## tetragonal CaRuPF (P4/nmm)
r²SCAN results
Ca 3d PDOS at EF (states/eV/Ca atom): 0.098
Ru 4d PDOS at EF (states/eV/Ru atom): 0.60
P 3p PDOS at EF (states/eV/P atom): 0.24
F 2p PDOS at EF (states/eV/F atom): 0.008

## SrPdPtAl5 (Imm2)
r²SCAN results
Sr 4d PDOS at EF (states/eV/Sr atom): 0.27
Pd 4d PDOS at EF (states/eV/Pd atom): 0.13
Pt 5d PDOS at EF (states/eV/Pt atom): 0.17
Al 3p PDOS at EF (states/eV/Al atom): 0.26

## orthorhombic Mg3RhAg (Cmcm)
r²SCAN results
Rh 4d PDOS at EF (states/eV/Rh atom): 0.55
Ag 4d PDOS at EF (states/eV/Ag atom): 0.043

## tetragonal Ni3Rh2 (I4/mmm)
r²SCAN results
Ni 3d PDOS at EF (states/eV/Ni atom): 0.82
Rh 4d PDOS at EF (states/eV/Rh atom): 0.85

## Ba2Pt6GaB (R-3m)
r²SCAN results
Ba 5d PDOS at EF (states/eV/Ba atom): 0.25
Pt 5d PDOS at EF (states/eV/Pt atom): 0.26
Ga 4s PDOS at EF (states/eV/Ga atom): 0.049
Ga 4p PDOS at EF (states/eV/Ga atom): 0.27
B 2p PDOS at EF (states/eV/B atom): 0.63

## tetragonal Ti2IrPd (P4/mmm)
r²SCAN results
Ti 3d PDOS at EF (states/eV/Ti atom): 1.02
Ir 5d PDOS at EF (states/eV/Ir atom): 0.21
Pd 4d PDOS at EF (states/eV/Pd atom): 0.13

## monoclinic Hf2ZnAl2 (C2/m)
r²SCAN results
Hf 5d PDOS at EF (states/eV/Hf atom): 0.97
Zn 3d PDOS at EF (states/eV/Zn atom): 0.023
Al 3p PDOS at EF (states/eV/Al atom): 0.19

## Y2PdGeSi (C2/m)
r²SCAN results
Y 4d PDOS at EF (states/eV/Y atom): 0.54
Pd 4d PDOS at EF (states/eV/Pd atom): 0.20
Ge 4s PDOS at EF (states/eV/Ge atom): 0.008
Ge 4p PDOS at EF (states/eV/Ge atom): 0.15
Si 3p PDOS at EF (states/eV/Si atom): 0.29

## monoclinic LaYRu (P2_1/c)
r²SCAN results
La 5d PDOS at EF (states/eV/La atom): 0.44
La 4f PDOS at EF (states/eV/La atom): 0.042
Y 4d PDOS at EF (states/eV/Y atom): 0.46
Ru 4d PDOS at EF (states/eV/Ru atom): 0.20

## tetragonal SrCu4AsP2 (P4/mmm)
r²SCAN results
Sr 4d PDOS at EF (states/eV/Sr atom): 0.15
Cu 3d PDOS at EF (states/eV/Cu atom): 0.17
As 4s PDOS at EF (states/eV/As atom): 0.021
As 4p PDOS at EF (states/eV/As atom): 0.61
P 3p PDOS at EF (states/eV/P atom): 0.36

## CaRuIrP2 (I-4m2)
r²SCAN results
Ca 3d PDOS at EF (states/eV/Ca atom): 0.24
Ru 4d PDOS at EF (states/eV/Ru atom): 0.37
Ir 5d PDOS at EF (states/eV/Ir atom): 0.24
P 3p PDOS at EF (states/eV/P atom): 0.16

## orthorhombic LaY6Pd3 (Cmc2_1)
r²SCAN results
La 5d PDOS at EF (states/eV/La atom): 0.91
La 4f PDOS at EF (states/eV/La atom): 0.11
Y 4d PDOS at EF (states/eV/Y atom): 0.81
Pd 4d PDOS at EF (states/eV/Pd atom): 0.13